Task: estimate the rev-vdW-DF2 result for PtWSe4 (P2/m).
Answer: mean distance from the Se site to its 3 nearest neighbours 2.552 Å

Task: estimate the rev-vdW-DF2 result for FeNbSe4 (P2/m).
Answer: mean distance from the Se site to its 3 nearest neighbours 2.509 Å

Q: What does PBE+D3(BJ) give for TaSnSe4 (P2/m)?
A: The mean distance from the Se site to its 3 nearest neighbours is 2.683 Å.

Q: What does rev-vdW-DF2 give for germanium monoselenide (GeSe) (Pnma) (fixed GeS cell)?
A: The mean distance from the Se site to its 3 nearest neighbours is 2.544 Å.

Q: What does DFT-LDA give for TaNSe (P21/c)?
A: The mean distance from the Se site to its 3 nearest neighbours is 2.657 Å.

Q: What does PBE+D3(BJ) give for VSn2NbSe8 (P2/m)?
A: The mean distance from the Se site to its 3 nearest neighbours is 2.639 Å.

Q: What does PBE+D3(BJ) give for W3MoSe8 (Pm)?
A: The mean distance from the Se site to its 3 nearest neighbours is 2.566 Å.

Q: What does PBE+D3(BJ) give for HfPtSe4 (P2/m)?
A: The mean distance from the Se site to its 3 nearest neighbours is 2.611 Å.